r²SCAN+rVV10 predicts that the reaction Y-O + NH3 → Y-NH2 + H-O of one molecule with one Y-O bond in non-crystalline Y2O3 (at one 2.12 Å bond picked for a low transition state, with the attacked Y bonded to 5 O, and the leaving O to 4 Y at angles of 96°, 98° and 160° to the bond, at the transition state) (remark: a learned potential made the glass; other bonds change too; the attacked bond doesn't fully break) has a net Bader charge of the yttrium atom under attack of 2.20 e, a q_Bader(leaving O) of -1.40 e, a QTAIM charge of the molecule's N atom of -1.52 e and a QTAIM charge of the transferred H atom of 0.51 e.